Calculated properties

derived from the RPA on formation and cohesion (on r²SCAN's orbitals) gives scheelite-type ScVO4 a ΔEf per O atom (RPA) of -4.49 eV.
DFT-r2SCAN gives NaNbS2 (space group P63/mmc, hexagonal) a formation energy per atom of -1.43 eV per atom.
DFT-r2SCAN predicts that a (103)-oriented surface of BaAl3Si (space group I4mm, tetragonal) has a surface energy of 0.67 J m-2.
DFT-r2SCAN gives YAu3Ga2 (space group C2/m) a volume of 18.9 Å³ per atom.